Simulation summary

zinc blende magnesium monosulfide
functional: r2SCAN+rVV10
volumetric mass density: 2.08 g cm⁻³
atomisation energy per atom: 4.09 eV atom⁻¹
measured: MgS (Fm-3m): cohesive energy = 3.83 eV per atom (heats of formation); MgS (NaCl type, Fm-3m): density = 2.66 g/cm³

trigonal Sb4AsTe4 (No. 164)
functional: vdW-DF-cx
volumetric mass density: 6.65 g cm⁻³
energy relative to the most stable decomposition products: 68 meV per atom
DOS(EF): 0.47 per eV per atom

Hf2Nb5Te2 (I4/mmm)
functional: r2SCAN+rVV10
volumetric mass density: 9.36 g cm⁻³
energy relative to the most stable decomposition products: 63 meV per atom
atomisation energy per atom: 6.12 eV atom⁻¹
DOS(EF): 0.67 per eV per atom

orthorhombic Ni3ZnAlGe5 (No. 71)
functional: r²SCAN
volumetric mass density: 7.11 g cm⁻³
energy relative to the most stable decomposition products: 145 meV per atom
atomisation energy per atom: 3.95 eV atom⁻¹
DOS(EF): 0.31 per eV per atom

trigonal PtZr2Se6 (No. 162)
functional: r2SCAN+rVV10
volumetric mass density: 6.31 g cm⁻³
energy relative to the most stable decomposition products: 89 meV per atom
atomisation energy per atom: 4.92 eV atom⁻¹

tetragonal CuBe2AlS4 (No. 82)
functional: r²SCAN
volumetric mass density: 3.02 g cm⁻³
energy relative to the most stable decomposition products: 17 meV per atom
atomisation energy per atom: 4.44 eV atom⁻¹

monoclinic La2RuN3 (No. 15)
functional: r2SCAN+rVV10
volumetric mass density: 7.65 g cm⁻³
energy relative to the most stable decomposition products: 92 meV per atom
atomisation energy per atom: 6.00 eV atom⁻¹
DOS(EF): 0.48 per eV per atom

orthorhombic ZnCN2 (zinc carbodiimide) (No. 36)
functional: r²SCAN
volumetric mass density: 3.35 g cm⁻³
energy relative to the most stable decomposition products: 14 meV per atom
atomisation energy per atom: 4.80 eV atom⁻¹

orthorhombic GeTe (germanium(II) telluride) (No. 36)
functional: r2SCAN+D4
volumetric mass density: 4.88 g cm⁻³
energy relative to the most stable decomposition products: 134 meV per atom
measured: GeTe (R3m): density = 6.14 g/cm³

trigonal ZnIn2Se3 (No. 156)
functional: r²SCAN
volumetric mass density: 5.18 g cm⁻³
atomisation energy per atom: 2.97 eV atom⁻¹

rhombohedral Sn2AsSe (No. 166)
functional: GGA-PBEsol
volumetric mass density: 6.61 g cm⁻³
energy relative to the most stable decomposition products: 36 meV per atom
DOS(EF): 0.59 per eV per atom

monoclinic Cs2Ag2Cu2TaVTe8 (No. 3)
functional: r2SCAN+rVV10
volumetric mass density: 5.32 g cm⁻³
energy relative to the most stable decomposition products: 63 meV per atom
atomisation energy per atom: 3.58 eV atom⁻¹

rhombohedral ordered Zr0.2Ti0.8C (No. 166)
functional: r²SCAN
volumetric mass density: 5.30 g cm⁻³
energy relative to the most stable decomposition products: 46 meV per atom
atomisation energy per atom: 7.19 eV atom⁻¹
DOS(EF): 0.13 per eV per atom

rhombohedral PrN (praseodymium(III) nitride) (No. 160)
functional: optB86b-vdW
volumetric mass density: 7.34 g cm⁻³
energy relative to the most stable decomposition products: -232 meV per atom
measured: PrN (rock salt, Fm-3m): density = 7.46 g/cm³

rhombohedral Hf14Zr2C9 (No. 166)
functional: r²SCAN
volumetric mass density: 11.65 g cm⁻³
energy relative to the most stable decomposition products: 35 meV per atom
atomisation energy per atom: 7.61 eV atom⁻¹
DOS(EF): 0.45 per eV per atom

BBi (P63mc)
functional: r2SCAN+rVV10
volumetric mass density: 8.93 g cm⁻³
energy relative to the most stable decomposition products: 765 meV per atom
atomisation energy per atom: 3.63 eV atom⁻¹

tetragonal ordered In0.5Al0.5P (No. 115)
functional: r2SCAN+rVV10
volumetric mass density: 3.71 g cm⁻³
energy relative to the most stable decomposition products: 16 meV per atom
atomisation energy per atom: 3.90 eV atom⁻¹

Ag2AuSn5P6 (I-42m)
functional: r²SCAN
volumetric mass density: 6.12 g cm⁻³
energy relative to the most stable decomposition products: 32 meV per atom
atomisation energy per atom: 3.31 eV atom⁻¹

PtSi2S6 (P-31m)
functional: r2SCAN+rVV10
volumetric mass density: 4.38 g cm⁻³
energy relative to the most stable decomposition products: 17 meV per atom
atomisation energy per atom: 4.45 eV atom⁻¹

orthorhombic Be2Al2O5 (No. 33)
functional: r²SCAN
volumetric mass density: 2.94 g cm⁻³
energy relative to the most stable decomposition products: 115 meV per atom
atomisation energy per atom: 6.28 eV atom⁻¹

delafossite CuRhO2
functional: r²SCAN
volumetric mass density: 7.04 g cm⁻³
energy relative to the most stable decomposition products: -36 meV per atom
atomisation energy per atom: 4.56 eV atom⁻¹

orthorhombic dinickel germanide
functional: r²SCAN
volumetric mass density: 9.10 g cm⁻³
energy relative to the most stable decomposition products: 3 meV per atom
atomisation energy per atom: 4.65 eV atom⁻¹
DOS(EF): 0.51 per eV per atom

rhombohedral HfGeI6 (No. 146)
functional: r²SCAN
volumetric mass density: 5.10 g cm⁻³
energy relative to the most stable decomposition products: -24 meV per atom
atomisation energy per atom: 3.02 eV atom⁻¹

monoclinic Zr5TiN6 (No. 12)
functional: r²SCAN
volumetric mass density: 6.97 g cm⁻³
energy relative to the most stable decomposition products: 44 meV per atom
atomisation energy per atom: 7.05 eV atom⁻¹
DOS(EF): 0.36 per eV per atom